Computed values

## orthorhombic N₂SiZn in Pna2₁
a learned potential, Reuss's bound at 300 K, on a structure that the potential relaxed and DFT didn't results
MLIP-predicted bulk modulus (Reuss average) at 300 K: 208.4 GPa

## BaMn₂O₉P₂ in Pnma
a learned potential, Reuss's bound at 300 K, on a structure that the potential relaxed and DFT didn't results
MLIP-predicted bulk modulus (Reuss average) at 300 K: 90.9 GPa